Q: What does SCAN+rVV10 give for hexagonal CuPtTi [No. 187]?
A: The average volume per atom is 14.0 Å³/atom.

Task: estimate the TASK result for monoclinic ordered Cd0.5Hg0.25Zn0.25S0.75Se0.25 [No. 6].
Answer: average electron effective mass 0.18 m_0

Task: estimate the DFT-HSE06 result for cubic ordered Mg0.5Zn0.5RbF3 [No. 225] (remark: without LO-TO splitting).
Answer: ω_max(Γ) 473 cm⁻¹

Q: What does DFT-r2SCAN give for orthorhombic Al2GaN3 [No. 44]?
A: The bulk elastic modulus is 207 GPa.